{"compound": "Ga2AlBP4", "space_group": "R3m, #160", "method": "GFN1-xTB (tight binding)", "lowest Γ-point phonon frequency excluding acoustic modes (imaginary reported as negative) [cm-1]": 59.57}
{"compound": "NiZnSi", "space_group": "Pmmm, #47", "method": "hybrid DFT (HSE06)", "lowest Γ-point phonon frequency excluding acoustic modes (imaginary reported as negative) [cm-1]": 86.41}
{"compound": "TiVRu2N2", "space_group": "Imm2, #44", "method": "PET-OMAD-S (machine-learned potential)", "lowest Γ-point phonon frequency excluding acoustic modes (imaginary reported as negative) [cm-1]": 85.91}
{"compound": "CaLaNiCu", "space_group": "Amm2, #38", "system": "[001] axis strained uniaxially by -4.5%", "method": "PET-OMAD-S (machine-learned potential)", "remark": "doubtful: it relaxed to a cell whose proportions differ from the given one's by over 8%", "lowest Γ-point phonon frequency excluding acoustic modes (imaginary reported as negative) [cm-1]": 111.8}
{"compound": "KInC2O6", "space_group": "R-3", "system": "+0.8% biaxial strain in the (0001) plane", "method": "DFT (r2SCAN)", "lowest Γ-point phonon frequency excluding acoustic modes (imaginary reported as negative) [cm-1]": 108.8, "one-third of the trace of the high-frequency dielectric tensor": 2.616, "mean long-wavelength refractive index": 1.617, "birefringence (ne − no)": -0.226}
{"compound": "CaMgIn2", "space_group": "Fm-3m, #225", "method": "DFT (PBEsol)", "lowest Γ-point phonon frequency excluding acoustic modes (imaginary reported as negative) [cm-1]": 84.54}
{"compound": "C2INO", "space_group": "P-1, #2", "system": "at 8 GPa", "method": "r2SCAN+D3(BJ)", "lowest Γ-point phonon frequency excluding acoustic modes (imaginary reported as negative) [cm-1]": 55.95}
{"compound": "Rb2Zn2OSe2", "space_group": "C2/m, #12", "system": "[100] axis strained uniaxially by +1%", "method": "DFT (PBEsol)", "lowest Γ-point phonon frequency excluding acoustic modes (imaginary reported as negative) [cm-1]": 67.70, "one-third of the trace of the high-frequency dielectric tensor": 4.918, "mean long-wavelength refractive index": 2.218}
{"compound": "ZnHg3S4", "space_group": "Amm2, #38", "system": "lattice parameters set to ZnHg3Se4 values", "method": "DFT (LDA)", "lowest Γ-point phonon frequency excluding acoustic modes (imaginary reported as negative) [cm-1]": 11.41}
{"compound": "SrZrO3", "space_group": "R-3c, #167", "method": "DFT (PBEsol)", "lowest Γ-point phonon frequency excluding acoustic modes (imaginary reported as negative) [cm-1]": -47.38}
{"compound": "CuIn", "space_group": "P6_3/mmc, #194", "method": "MACE-MPA-0 (machine-learned potential)", "lowest Γ-point phonon frequency excluding acoustic modes (imaginary reported as negative) [cm-1]": 91.14}